Computed values

Crystal, Symmetry, Theory, Result
Zr2Ti2GaC3, P63/mmc, r2SCAN, reflectance dip wavelength 400 nm; reflectance at the local minimum of the reflection spectrum 40 %
Ag3In, Pmm2, r2SCAN, absorption cross section per unit volume of a small sphere in water from 400 to 700 nm 18 μm²/μm³; absorption cross section per unit volume of a small sphere in water from 700 to 1350 nm 2.4 μm²/μm³